Al2O3 (R3m, No. 160); RPA@r²SCAN; energy of formation: -3.30 eV/atom; vs lab value: Al2O3 (α (corundum), R-3c): formation enthalpy = -1669.8 kJ/mol (298 K)
Nb4Si3GeTe4 (I-42m, No. 121); r²SCAN+rVV10 (remark: doubtful: it includes the strain energy of another functional's geometry); energy of formation: -0.52 eV/atom
NbAgRu (P63/mmc); DFT (r2SCAN); energy of formation: 0.40 eV/atom
Sr2GeTe5 (Cm, No. 8); optB88-vdW (remark: doubtful: it includes the strain energy of another functional's geometry); energy of formation: -0.79 eV/atom